Calculated properties

According to LDA, FeNiGa2 (P4/mmm) has a density of states N(E) averaged over approximately E<sub>F</sub> ± 0.2 eV of 0.532 states/eV per atom and an average v<sub>F</sub> of 3.331 10⁵ m/s. At the r²SCAN level, CaCoNi<sub>2</sub>Ga<sub>4</sub> (R-3m) (biaxial ε<sub>∥</sub> = -0.75%, (10-10) plane) (remark: doubtful: the average over energy may be far from the value at the Fermi level itself, and can even change the other way) shows a density of states N(E) averaged over approximately E<sub>F</sub> ± 0.2 eV of 0.500 states/eV per atom. At the r²SCAN level, Ti3Pd2PtIn3 (P-62m) (+1.2% uniaxial strain along [0001]) shows a density of states N(E) averaged over approximately E<sub>F</sub> ± 0.2 eV of 0.406 states/eV per atom, a spin polarization ratio near the Fermi energy of 24.64 %, a maximum atom-resolved spin moment of 0.591 μB, an elastic strain energy of 1.032 meV atom⁻¹ and a uniaxial tensile stress (negative in compression) of 1.209 GPa. According to BEEF-vdW, FePd<sub>6</sub>Ni<sub>2</sub> (Fmmm) (biaxial ε<sub>∥</sub> = +2.4%, (001) plane) has a density of states N(E) averaged over approximately E<sub>F</sub> ± 0.2 eV of 0.892 states/eV per atom, a spin polarization ratio near the Fermi energy of -59.15 % and a maximum atom-resolved spin moment of 3.180 μB.